Simulation summary

r2SCAN+rVV10 run on isolated slab with 8 metal-atom layers built from bulk P21/c ZrO₂ in the (-101) orientation, H₂O coverage of 4 per 35 Å² on each side (remark: not checked against measurements; some molecules are loosely bound and turn easily; sensitive to the arrangement of H; the k-mesh can miss a band edge) finished: electron affinity measured from the bulk E_C to the mean of the two surface vacuum levels = 2.11 eV
r2SCAN+rVV10 run on isolated slab with 6 metal-atom layers built from bulk P21/c HfO₂ in the (011) orientation, no adsorbates (remark: not checked against measurements; the k-mesh can miss a band edge) finished: electron affinity measured from the bulk E_C to the mean of the two surface vacuum levels = 1.80 eV
r2SCAN+rVV10 run on a free-standing (010) film of 6 cation layers cut from polar orthorhombic (Pca21) Hf0.5Zr0.5O2, polar axis c, Hf and Zr in alternate planes, with 1 H2O taken up on each face per 27 Å² cell (remark: not checked against measurements; sensitive to the arrangement of H; the k-mesh can miss a band edge) finished: electron affinity measured from the bulk E_C to the mean of the two surface vacuum levels = 2.30 eV